Task: estimate the DFT (r2SCAN) result for amorphous Ca70Zr30 (remark: a learned potential made the glass; the alloy has partly unmixed).
Answer: harmonic heat capacity at 500 K 0.445 J g⁻¹ K⁻¹ and harmonic heat capacity at 600 K 0.446 J g⁻¹ K⁻¹